Computed values

Bi8W7Se12S14 [P3, no. 143] was studied in r2SCAN+rVV10, where its net moment equals 0.00 μB/atom.

Within r2SCAN+rVV10, AlP [P-3m1, no. 164] is found to have a volume of 21.1 Å³/atom.

YNi2Cu3 [Imm2, no. 44] was studied in DFT (PBEsol), where its shear modulus equals 58 GPa and its Young's modulus equals 153 GPa.

Within hybrid DFT (HSE06), Bi2O3 [I2_13, no. 199] (spin polarisation off) is found to have a computed least direct gap of 3.36 eV and a density of 8.45 g/cm³. In the lab, Bi2O3 (α (bismite), P21/c) shows a density of 9.37 g/cm³ (calculated from unit cell, X-ray density). In the lab, Bi2O3 (β, tetragonal, P-421c) shows a band gap of 2.58 eV.

Interstitial H in BeAl2SnP4 [I-4] was studied in r2SCAN+rVV10, where its volume that one added H atom takes up equals 9.1 Å³ and its change of the cell's net moment with one H atom added equals 0.00 μB.

Within DFT (r2SCAN), BeCN2 [Cmc2_1, no. 36] is found to have an energy of formation of -0.59 eV/atom.

A neutral Cu vacancy in PdCuBe4 [F-43m, no. 216] was studied in r2SCAN+rVV10, where its change of the net moment by a vacancy equals 0.00 μB.

Within DFT (r2SCAN), La2O2(O2) [P21/c] is found to have a volume of 15.4 Å³/atom.

Cs2AuTl2In4 [I4/mmm, no. 139] was studied in r2SCAN+rVV10, where its energy of formation equals -0.23 eV/atom.

Within DFT (r2SCAN), Ta6In3C4(0001) surface [R3m, no. 160] is found to have a surface energy of 0.67 J/m2.

Hf3ZrO8 [P-1, no. 2] was studied in r2SCAN+rVV10, where its net moment equals 0.00 μB/atom.

CaCdIn(OH)S3(0001) surface [R-3m, no. 166] was studied in DFT (r2SCAN), where its semilocal ionisation energy equals 7.17 eV and its semilocal electron affinity equals 5.38 eV.

Within hybrid DFT (HSE06), CdFe15TiGe7O32 [Cm] is found to have an energy of formation of -1.72 eV/atom.

Within DFT (r2SCAN), BeAl2C2 [I-42d, no. 122] is found to have a density of 2.89 g/cm³, an energy above competing phases of -4 meV/atom and a cohesive energy of 5.49 eV/atom.

Within r2SCAN+rVV10, AgIn31P31I [R3m] is found to have a bulk modulus of 68 GPa.

Within hybrid DFT (HSE06), LiZnP [F-43m, no. 216] is found to have a computed least direct gap of 2.65 eV.

Within DFT (r2SCAN), Zr2InSn3 [C2] is found to have a shear modulus of 53 GPa and a Young's modulus of 134 GPa.

PdPtCdSn(111) surface [Cmcm, no. 63] was studied in DFT (PBEsol), where its work function equals 4.47 eV.

Mg4Hg2O3 [P-3m1, no. 164] was studied in DFT (r2SCAN), where its energy of formation equals -1.90 eV/atom.

ScAl7O12 [R-3, no. 148] was studied in DFT (r2SCAN), where its density equals 3.98 g/cm³, its energy above competing phases equals 36 meV/atom and its cohesive energy equals 6.50 eV/atom.

Within DFT (r2SCAN), Cu3In [Pm-3m, no. 221] is found to have a bulk modulus of 129 GPa.

The (110) surface of Co12Pt17 [I-43m] was studied in DFT (r2SCAN), where its work function equals 5.22 eV.

Ti3BeGe4Sb2(103) surface [P4/nmm, no. 129] was studied in DFT (r2SCAN), where its work function equals 4.59 eV.

Mg6PdHf5Br36 [P321, no. 150] was studied in HSEsol, where its volume equals 30.9 Å³/atom.